theta-aluminum oxide (space group C2/m), point defect H_i, charge 0, spin 1/2, about Cs symmetry, nucleus: O with 1 H at 1.52 Å and 3 Al at 1.78 to 1.92 Å, 1.52 Å from the atom with the most spin by HSE06 hybrid DFT (remark: this charge is never the stable one) → net p spin on the atom (in its PAW sphere) 0.152 electrons
monoclinic hafnia (space group P2_1/c), point defect S_O, charge +3, spin 1/2, on the O site with 3 Hf at a mean 2.08 Å, about C1 symmetry, nucleus: O with 3 Hf at 2.06 to 2.15 Å, 2.53 Å from the atom with the most spin by HSE06 hybrid DFT (remark: this charge is never the stable one) → net p spin on the atom (in its PAW sphere) 0.072 electrons
β-silicon nitride (space group P6_3/m), point defect Au_Si, charge +1, spin 1, about C1 symmetry, nucleus: N with 2 Si at 1.74 to 1.75 Å and 1 Au at 2.04 Å, 2.98 Å from the atom with the most spin by HSE06 hybrid DFT → net p spin on the atom (in its PAW sphere) 0.100 electrons
α-quartz SiO2 (space group P3221), interstitial Ag, charge 0, spin 1/2, about C2 symmetry, nucleus: O with 2 Si at 1.60 to 1.63 Å, 3.68 Å from the atom with the most spin, mean of 2 alike by HSE06 hybrid DFT (remark: this charge is never the stable one) → net p spin on the atom (in its PAW sphere) 0.005 electrons
alpha-gallium(III) nitride, point defect N_Ga, charge +1, spin 1/2, about C3v symmetry, nucleus: N with 1 N at 1.45 Å and 3 Ga at 2.04 to 2.14 Å, 1.45 Å from the atom with the most spin, mean of 3 alike by HSE06 hybrid DFT → net p spin on the atom (in its PAW sphere) 0.023 electrons
sinoite (disilicon dinitride oxide), point defect O_N, charge 0, spin 1/2, about C1 symmetry, nucleus: N with 3 Si at 1.71 to 1.75 Å, 1.75 Å from the atom with the most spin, mean of 2 alike by HSE06 hybrid DFT (remark: this charge is never the stable one) → net p spin on the atom (in its PAW sphere) 0.035 electrons